Calculated properties

We ran DD-RSH-CAM on substitutional potassium on the zinc site in zinc telluride [F4̄3m] (remark: spin-orbit coupling matters here, and is left out; a charge may not be stable; this method missed its lab check) and found that its ε(-/0) − E_v is 0.64 eV and its E_c − ε(-/0) is 2.16 eV.
When a Cu interstitial defect (Cuᵢ) in α-MoO₃ [Pnma] is calculated with DD-RSH-CAM (remark: a lower state may be missing; less sure for a partly filled d or f shell; a charge may not be stable; this method missed its lab check), the ε(2+/3+) − E_v is 1.10 eV and the E_c − ε(2+/3+) is 3.55 eV.
We ran G₀W₀@r2SCAN + r2SCAN relaxation energies on a Bi-for-C substitution (Bi_C) in B₄C [Cm] (on the 2a site with 6 B neighbours at a mean 1.74 Å) (remark: spin-orbit coupling matters here, and is left out; the host's gap may be too narrow; not converged with the cell's size; not checked against measurements) and found that its ε(-/+) − E_v is 2.93 eV.
We ran HSE06 on interstitial W in galena (PbS) [Fm-3m] (remark: a lower state may be missing; spin-orbit coupling matters here, and is left out; less sure for a partly filled d or f shell; this method missed its lab check) and found that its ε(3+/4+) − E_v is 0.72 eV and its E_c − ε(3+/4+) is 0.08 eV.
When Be on Ga's site next to Mg on Ga's site in β-Ga2O3 [C2/m] (in its lowest form at each charge) is calculated with r2SCAN (remark: the pair may not be bound; not checked against measurements), the ε(2-/-) − E_v is 0.89 eV, the pressure coefficient of the (-1/-2) transition level relative to the valence band maximum is 2 meV/GPa and the ∂(E_CBM − ε(-1/-2))/∂P is 43 meV/GPa.
We ran r2SCAN+rVV10 with HSE06 band edges on an Au interstitial defect (Auᵢ) in CdI2-type HfS₂ (remark: not converged with the cell's size; a lower state may be missing; spin-orbit coupling matters here, and is left out; less sure for a partly filled d or f shell; a charge may not be stable) and found that its ε(2+/3+) − E_v is 0.45 eV and its E_c − ε(2+/3+) is 1.41 eV.
We ran r2SCAN on In on Ge's site next to interstitial F in diamond-cubic Ge [Fd-3m] (in its lowest form at each charge) (remark: the pair may not be bound) and found that its ε(2-/0) − E_v is 0.36 eV, its pressure coefficient of the (0/-2) transition level relative to the valence band maximum is -20 meV/GPa and its ∂(E_CBM − ε(0/-2))/∂P is 67 meV/GPa.
When Mg on Ga's site next to Zn on Ga's site in wurtzite GaN [P63mc] (net spin 2 μB at charge 0 and 1 μB at charge -1) is calculated with DD-r2SCAN, the ε(-/0) − E_v is 0.41 eV and the E_c − ε(-/0) is 3.28 eV.
When freestanding monolayer 2H-MoTe₂ with CH₂ at the Te site is calculated with dielectric-dependent range-separated hybrid r2SCAN (remark: such values missed their lab check), the ε(-/0) − E_v is 1.62 eV, the E_c − ε(-/0) is 0.28 eV and the ε(0/-1) vs. vacuum is -3.78 eV.
We ran r2SCAN+rVV10 with HSE06 band edges on Sb on Te's site in rhombohedral Bi2Te3 [R-3m] (on the 6c site with 3 Bi + 2 Te neighbours at a mean 3.36 Å) (remark: spin-orbit coupling matters here, and is left out; a charge may not be stable; this method missed its lab check) and found that its ε(-/+) − E_v is 0.04 eV and its E_c − ε(-/+) is 0.80 eV.
We ran DD-RSH-CAM on an Ir-for-Mo substitution (Ir_Mo) in rhombohedral MoS₂ (remark: spin-orbit coupling matters here, and is left out; less sure for a partly filled d or f shell; a charge may not be stable) and found that its ε(2-/-) − E_v is 1.23 eV and its E_c − ε(2-/-) is 0.09 eV.
We ran DD-r2SCAN on a Pt-for-Ga substitution (Pt_Ga) in CuAu-I ordered GaInAs₂ (an ordered alloy, in its lowest form at each charge) (remark: the spin is unsure; not checked against measurements) and found that its ε(0/+) − E_v is 0.14 eV, its pressure coefficient of the (+1/0) transition level relative to the valence band maximum is -6 meV/GPa and its ∂(E_CBM − ε(+1/0))/∂P is 106 meV/GPa.
When a P-for-N substitution (P_N) in wurtzite AlN (net spin 0 μB at charge +2 and 1 μB at charge +1, in a metastable form at charge +2) is calculated with HSE06, the ε(+/2+) − E_v is 0.55 eV and the E_c − ε(+/2+) is 5.05 eV.
When Pt on Ta's site in ferroelectric LiTaO3 [R3c] is calculated with G₀W₀@r2SCAN + r2SCAN relaxation energies (remark: spin-orbit coupling matters here, and is left out; less sure for a partly filled d or f shell; the host's gap is unsure; not converged with the cell's size; not checked against measurements), the ε(-/0) − E_v is 1.65 eV, the ε(2-/-) − E_v is 4.42 eV and the ε(3-/2-) − E_v is 4.77 eV.
We ran DD-RSH-CAM on an Ar interstitial defect (Arᵢ) in Zn₄SeS₃ [P-43m] (an ordered alloy) (remark: the carriers may be the host's own; a lower state may be missing; this method missed its lab check) and found that its ε(0/2+) − E_v is 1.36 eV and its E_c − ε(0/2+) is 2.35 eV.
When Y adsorbed on free-standing monolayer 1T-PtSe₂ is calculated with dielectric-dependent range-separated hybrid r2SCAN (remark: the same atoms are lower as another defect; such values missed their lab check), the ε(0/+) − E_v is 0.93 eV, the E_c − ε(0/+) is 1.55 eV, the ε(+1/0) vs. vacuum is -5.52 eV, the ε(-/0) − E_v is 1.49 eV, the E_c − ε(-/0) is 0.99 eV and the ε(0/-1) vs. vacuum is -4.96 eV.